First-principles data

| crystal | space group | case | method | result | observed |
|---|---|---|---|---|---|
| NaIrS2 | R-3m | temperature: 300 | Boltzmann equation in PET-MAD, on a structure that the potential relaxed and DFT didn't | average phonon thermal conductivity at 300 K from Boltzmann transport with an ML potential 13.11 W m-1 K-1; lattice thermal conductivity (LTC) along the highest-LTC direction, MLFF-based BTE, 300 K 18.15 W m-1 K-1; phonon thermal conductivity κ_ph in the direction where it is lowest, from the Boltzmann equation with an ML potential at 300 K 3.03 W m-1 K-1; κ_L,max/κ_L,min at 300 K (MLIP, BTE) 5.99; mean phonon thermal conductivity κ_ph at 300 K for isotopically pure material (Boltzmann transport, machine-learned force field) 13.18 W m-1 K-1; mode-averaged relative phonon linewidth ⟨Γ/ω⟩ (MLFF + BTE, 300 K) 1.6 % | - |
| LiWO₃ | R3c | - | DFT-r2SCAN | plasma energy (minimum over polarisation directions) 4.53 eV; flat-surface absorptance averaged over the solar spectrum 41 %; visible light transmission (VLT) at 200 nm film thickness 9 % | - |
| Li₄SeBr₂ | R3m | - | r2SCAN+D4, harmonic | lowest zone-centre optical mode frequency calculated with r2SCAN (negative if imaginary) 23 cm⁻¹; highest optical phonon frequency at the Gamma point calculated with r2SCAN without LO/TO splitting 393 cm⁻¹; softest cell-doubling zone-boundary phonon in r2SCAN (imaginary frequencies given as negative) 12 cm⁻¹; softest unstable phonon frequency calculated with the r2SCAN functional (negative, or 0 if there is none) 0 cm⁻¹; max. phonon freq. (r2SCAN) 458 cm⁻¹; centre of gravity of the r²SCAN vibrational density of states 213 cm⁻¹ | - |
| Pr₂O₃ | P4̄m2 | - | DFT-r2SCAN | ρ 5.96 g cm⁻³; energy relative to the most stable decomposition products 199 meV per atom | Pr2O3 (phase not stated): density = 7077 kg/m³ |
| As₂O₃ | Pc | - | DFT-HSE06 | calculated bandgap 4.8 eV | As2O3 (phase not stated): band gap = 4.0 eV (approximate value) |
| Sr(ClO₂)₂ | Ccce | - | DFT-r2SCAN | electronic contribution to the dielectric constant 2.92 | - |
| SrRu₂Sb₂ | I4/mmm | - | linear response in PBEsol | λ 0.21 | - |
| CsCdSbSe3 | Cc | - | r2SCAN+rVV10 | E_b (indirect exciton, incl. ionic screening) 0.0578 eV; E_b (lowest exciton, electronic + ionic screening) 0.0578 eV; phonon-screened radius of the lowest exciton 11.3 Å; energy below which phonons contribute 90% of the ionic screening 27 meV; phonon-screening-induced relative reduction in E_b of the lowest exciton 46 % | - |
| KNbO₃ | R3 | - | DFT-HSE06 | calculated bandgap 4.8 eV | - |
| ordered GeSb₀.₅P₁.₅ | Pnma | - | r2SCANh | volume per atom 25 Å3/atom | - |
| RbSiF5 | R32 | - | DFT-r2SCAN | ρ 2.96 g cm⁻³ | - |
| CsBiTe | P4/nmm | - | r2SCAN with spin-orbit coupling | r²SCAN bandgap E_g with SOC 0.00 eV; topologically nontrivial band gap (r2SCAN) 0.00 eV | - |
| NaTaO₃ | R3m | - | DD-r2SCANH with spin-orbit coupling | bandgap difference (lowest direct − fundamental, DD-r2SCANH) 0.74 eV | - |
| Nb₃AsSe₃ | P6₃/m | - | r2SCAN+rVV10 | volume per atom 21 Å3/atom | - |
| KCaIrH₆ | F4̄3m | - | r2SCAN, of the electrons alone, at long wavelengths | refraction index 1.867; birefringence magnitude 0.000 | - |
| IrSbTe | P2₁3 | - | DFT-r2SCAN | E_f -0.5 eV/atom | - |
| PbGa₂GeS₆ | P1 | - | r2SCAN+rVV10 | calculated bandgap 2.8 eV | PbGa2GeS6 (Fdd2): band gap = 2.37 eV |
| Tl3SbS3 | R3m | - | r2SCAN+rVV10 | E_f -0.4 eV/atom | - |
| CsTaB₂O₆ | Pmn2₁ | gap: G0W0 | the Bethe-Salpeter equation (on r2SCAN's bands) | lowest singlet exciton binding energy from the Bethe–Salpeter equation 0.951 eV; energy separation from S_1 to the first bright excitonic state 200 meV; energy of the first non-dark singlet exciton relative to the lowest singlet 23 meV; total oscillator strength density of the lowest-lying bright exciton 0.32 per nm³; lowest bright exciton oscillator strength for optimally polarised light 1.0 per nm³; singlet–triplet exchange splitting of the lowest exciton 237.3 meV | - |
| CaIn8 | I4/mmm | - | DFT-r2SCAN | ρ 6.71 g cm⁻³; energy relative to the most stable decomposition products 37 meV per atom; atomization energy per atom 2.52 eV/atom; electronic DOS g(E_F) 0.42 per eV per atom | - |
| ordered SrIn₂.₅Al₀.₅ | P4/mmm | - | DFT-PBEsol | net spin moment 0.0 Bohr magnetons per atom | - |
| ZnSi₂As₂ | I4₁/amd | - | DFT-r2SCAN | E_f -0.2 eV/atom | - |
| HgAs₂O₆ | P3̄1m | - | DFT-r2SCAN | r2SCAN high-frequency relative permittivity 4.30 | - |
| BaGa₂Se₄ | I422 | - | r2SCAN+rVV10 | E_f -1.3 eV/atom | - |